First-principles data

crystal	case	functional	remark	occupied Kohn–Sham defect level relative to the CBM, q = -1 [eV]
one H atom captured in an O vacancy in a-InWZnO_x (In:W:Zn = 3:1:2)	site-averaged	HSE06 (relaxed in HSE06)	a learned potential made the glass; not checked against measurements; leaves out levels buried in the valence band, so may be too shallow	-1.59